DFT results

At the harmonic transition-state theory on r²SCAN+rVV10//rev-vdW-DF2 level, the reaction CHCCHC* → CCHCC* + H* on Ru(10-15) (remark: the same calculation in rev-vdW-DF2 missed its lab check on barriers) shows a log10 k_f(200 °C) in s⁻¹ of 6.8, a log10 k_f(300 °C) in s⁻¹ of 8.0, a log10 k_f(400 °C) in s⁻¹ of 8.9 and a 300 °C reverse rate constant per site at unit coverages, log10(k/s⁻¹) of 5.4.

At the r²SCAN+rVV10 level, one Mo adatom on 4% biaxially tensile-strained free-standing monolayer 1H-MoS2 with two S vacancies, one on each face, as near as they can be (activated state for permeation through the membrane) shows a perpendicular distance from the mid-plane of the sheet of 0.37 Å, a net atomic charge of Mo from Bader analysis of 0.23 e, a Hirshfeld-partitioned spin magnetization on Mo of 0.00 μB, a total spin magnetic moment of 0 μB, a shortest Mo-Mo separation of 2.24 Å and a minimum Mo–S distance of 2.76 Å.

At the harmonic transition-state theory on r²SCAN+rVV10//rev-vdW-DF2 level, the reaction Si2H6* + I* → SiH3SiH2* + HI* on Si-terminated TiSi(210) (axes b < c < a) (remark: the same calculation in rev-vdW-DF2 missed its lab check on barriers; the barrier may be far too high, as the path may not begin at the reactant's lowest pose; only an estimate, as no saddle converged) shows a 300 °C reverse rate constant per site at unit coverages, log10(k/s⁻¹) of 2.9.

At the a collision-limit estimate on CCSD(T)//PBE0-D3(BJ) level, the gas-phase reaction Mg(NHMe)2 → Mg(NHMe) + NHMe (remark: not checked against measurements) shows an upper-limit estimate of log10(k_∞ / s⁻¹) at T = 200 °C of -15.9, an upper-limit estimate of log10(k_∞ / s⁻¹) at T = 300 °C of -9.9 and an upper-limit estimate of log10(k_∞ / s⁻¹) at T = 400 °C of -5.6.

At the r²SCAN on r²SCAN+rVV10 geometries level, a C atom (in C2H6Ga; bonded to 3 H and Ga; one of 2 alike) of reacted GaMe3 (split into C2H6ClGa (with Cl from the slab, with no bond to the surface) and CH3 (on Si)) on Cl/Si(100)-(2×1) (1 ML, one Cl per dimer atom) (at a coverage of 0.85/nm²) (remark: other products may be lower) shows a C Bader charge (ground state) of -0.38 e, a Bader charge on C in the core-hole state, including the charge of the hole of -1.23 e and an increase in the adsorbate's Bader electron population with the core hole (an overestimate of the charge transfer) of 0.18.

At the PBE0-D3(BJ) on r²SCAN+rVV10 geometries level, one Xe atom in organosilicate glass (SiCOH) in porous form (methyl:Si = 2:3, cell formula Si27C18O45H54) (most favorable site in one cell, center to nearest glass atom 2.95 Å before insertion, shortest contact after insertion 3.23 Å for Xe–H) (remark: not checked against measurements; the glass is a bond-switching model) shows a ΔE_sol (free gas → dissolved state, negative if exothermic) of -0.34 eV.

According to transition-state theory on optB88-vdW//r²SCAN+rVV10, the reaction Ru(chd)(CO)3 → C9H7O3Ru* + H* (by C-H scission, on the surface's metal atoms; Ru(chd)(CO)3 = tricarbonyl(1,3-cyclohexadiene)ruthenium) at a full inhibitor layer of bis(dimethylamino)dimethylsilane (bound by SiMe2(NMe2)2 → SiC4H12N* + C2H6N*; 1.1 per nm²), less one molecule per cell, on bare TiN(100) (1.78 nm² cell, gas at 10 Pa) (remark: not checked against measurements; assumes that the H is carried off; no saddle was found; other bonds change too; the products lie above the transition state; with estimated vibrations) has a log₁₀ of the net reaction rate per surface site (s⁻¹) at 150 °C, side reactions ignored of 2.2, a log₁₀ of the net reaction rate per surface site (s⁻¹) at 250 °C, side reactions ignored of 1.6 and a log₁₀ of the net reaction rate per surface site (s⁻¹) at 350 °C, side reactions ignored of 1.2.

At the B2GP-PLYP-D3(BJ)//ωB97X-D3(BJ) level, the gas-phase dissociative electron attachment e⁻ + n-C6H14 → nPr⁻ + nPr (parent molecule: hexane) (remark: not checked against measurements) shows a reaction threshold energy from thermochemistry at 0 K of 3.76 eV.

At the r²SCAN+rVV10 level, monoclinic (P21/c) ZrO2 with Ti on 12.5% of the cation sites (clamped to the polar phase's (111) plane at -2% biaxial strain, in its own lowest orientation, one quasi-random Zr28Ti4O64 cell) (remark: the monoclinic phase is strongly distorted) shows a mean atomic charge of Ti from Bader analysis of 2.36 e, a mean atomic charge of Zr from Bader analysis of 2.68 e and a mean atomic charge of O from Bader analysis of -1.32 e.

At the r²SCAN+rVV10 level, a substrate-free TiO2 film (tetragonal rutile, P42/mnm) with (101) orientation and 6 layers of cations (2×1 lateral supercell (A = 50 Å²), top and bottom surfaces each carrying 7 H2O) (remark: not checked against measurements; some molecules are loosely bound and turn easily; sensitive to the arrangement of H) shows an average bond length d_avg in cation layer 1 counted from the side where the vacuum level is higher of 1.938 Å, an average bond length d_avg in cation layer 2 counted from the side where the vacuum level is higher of 1.951 Å, an average bond length d_avg in cation layer 3 counted from the side where the vacuum level is higher of 1.953 Å, an average bond length d_avg in cation layer 4 counted from the side where the vacuum level is higher of 1.953 Å, an average bond length d_avg in cation layer 5 counted from the side where the vacuum level is higher of 1.952 Å and an average bond length d_avg in cation layer 6 counted from the side where the vacuum level is higher of 1.940 Å.

At the transition-state theory on ωB97M-V//PBE0-D3(BJ) level, the gas-phase reaction Hf(NEtMe)4 + H2S → Hf(NEtMe)3(SH) + HNEtMe (remark: not checked against measurements; the barrier from the reactants' complex may be much higher) shows a log10 of the pseudo-first-order rate coefficient (s⁻¹) at 200 °C under 100 Pa of the co-reactant of 0.5, a log10 of the pseudo-first-order rate coefficient (s⁻¹) at 300 °C under 100 Pa of the co-reactant of 0.7 and a log10 of the pseudo-first-order rate coefficient (s⁻¹) at 400 °C under 100 Pa of the co-reactant of 0.9.

At the DFT-r2SCAN level, interstitial Mo in wurtzite GaN (P63mc) (net spin 2 μB at charge +4 and 3 μB at charge +3, in a metastable form at charge +4) (remark: one charge would lose its carrier to a band; such barriers missed their lab check, and real ones can be far lower) shows a ΔE_b for e⁻ capture (Marcus), initial charge state +4 of 1.03 eV, a ΔE_b for hole capture, q = +3 (classical, from potential energy curves along the configuration coordinate) of 0.23 eV and a Marcus barrier for valence-band hole capture by the +3 charge state of 0.22 eV.

At the r²SCAN with semicore states level, an In atom (bonded to 6 O at 2.13 to 2.24 Å) in a-In–Ga–Zn–O with cation ratio In:Ga:Zn = 2:2:1 (quenched structure 3, no defects) (remark: such values missed their lab check, which had only other elements; a learned potential made the glass; the sign means little, as η is near 1) shows a C_Q (e²qQ/h) of ¹¹⁵In of 155 MHz.

According to r²SCAN on rescaled PBEsol geometries, a free-standing 0.98 nm diameter [110] nanowire of Pt (Fm-3m) (14 atoms per repeat, 300 K, current along the wire) (remark: not checked against measurements) has a ballistic conductance G_b of 12.8 G₀, a Sharvin conductance per unit cross section G_Sh/A of 1.29 ×10¹⁵ S/m², a ballistic conductance per unit area relative to bulk of 0.633 and a σ/σ_bulk in the constant relaxation time approximation with τ = τ_bulk of 0.523.

According to r²SCAN+rVV10, Mo(110) + 28.6 H/nm² (adsorbed on the bare surface) (0.84 nm² slab cell) (remark: a rebuilt layer, which a real surface needn't reach; this method missed its lab check on level shifts) has a Φ of 5.12 eV and a work function change relative to the unmodified surface of 0.46 eV.

At the transition-state theory on r²SCAN+rVV10 level, the reaction C=C + H2O → C(OH)-CH of one molecule with one C=C bond in a-C:H with a hydrogen content of 36 at.% (simulation cell C96H54) (at one 1.34 Å bond picked as typical, with the attacked C bonded to 1 H and 2 C, and the double bond's other C to 1 H and 2 C at angles of 119° and 121° to the bond) (remark: not checked against measurements; the glass is a bond-switching model; no tunnelling or back reaction) shows a log10 of the pre-exponential factor in s⁻¹ at 900 °C, including the zero-point contribution of 13.1.